Computed values

Crystal  Space group  System  Functional  Result
FeCoPt  P6_3/mmc  under an applied pressure of 4.5 GPa  PBEsol+DMFT  largest persistent d-electron local moment in the paramagnet 2.476 Bohr magnetons; maximum short-time (τ = 0) d-shell moment 2.728 Bohr magnetons
RhSbS  Pmn2_1  -  PBEsol+DMFT  largest persistent d-electron local moment in the paramagnet 0.000 Bohr magnetons; maximum short-time (τ = 0) d-shell moment 1.160 Bohr magnetons
NbSn3SSe7  P3m1  -  PBEsol+DMFT  largest persistent d-electron local moment in the paramagnet 0.283 Bohr magnetons; maximum short-time (τ = 0) d-shell moment 1.724 Bohr magnetons; ratio of the quasiparticle effective mass to the band mass 1.212
FeCoNi2  I4/mmm  -  PBEsol+DMFT  largest persistent d-electron local moment in the paramagnet 2.327 Bohr magnetons; maximum short-time (τ = 0) d-shell moment 2.635 Bohr magnetons
Hf4MnCu  P4/mmm  +1% uniaxial strain along [100], other dimensions held  PBEsol+DMFT  largest persistent d-electron local moment in the paramagnet 0.904 Bohr magnetons; maximum short-time (τ = 0) d-shell moment 2.012 Bohr magnetons; ratio of the quasiparticle effective mass to the band mass 1.435
trinickel silicide  Pm-3m  -  PBEsol+DMFT  largest persistent d-electron local moment in the paramagnet 0.074 Bohr magnetons; maximum short-time (τ = 0) d-shell moment 1.002 Bohr magnetons; ratio of the quasiparticle effective mass to the band mass 1.472
Mn5Ga  Cmmm  +1% biaxial strain in (001), no Poisson relaxation  PBEsol+DMFT  largest persistent d-electron local moment in the paramagnet 2.879 Bohr magnetons; maximum short-time (τ = 0) d-shell moment 3.198 Bohr magnetons
Cr7Ga3  C2/m  +3% uniaxial deformation along [010]  PBEsol+DMFT  largest persistent d-electron local moment in the paramagnet 0.943 Bohr magnetons; maximum short-time (τ = 0) d-shell moment 2.269 Bohr magnetons; ratio of the quasiparticle effective mass to the band mass 1.682
ZrNb2N  P4/nmm  -  PBEsol+DMFT  largest persistent d-electron local moment in the paramagnet 0.137 Bohr magnetons; maximum short-time (τ = 0) d-shell moment 1.732 Bohr magnetons; ratio of the quasiparticle effective mass to the band mass 1.097
MnCo2Ga3  P4/mmm  -  PBEsol+DMFT  largest persistent d-electron local moment in the paramagnet 2.790 Bohr magnetons; maximum short-time (τ = 0) d-shell moment 3.138 Bohr magnetons
Mn2CoPtNi2  P4mm  -  PBEsol+DMFT  largest persistent d-electron local moment in the paramagnet 3.418 Bohr magnetons; maximum short-time (τ = 0) d-shell moment 3.599 Bohr magnetons
HfZrOsCo  F-43m  -  PBEsol+DMFT  largest persistent d-electron local moment in the paramagnet 0.784 Bohr magnetons; maximum short-time (τ = 0) d-shell moment 1.565 Bohr magnetons; ratio of the quasiparticle effective mass to the band mass 2.261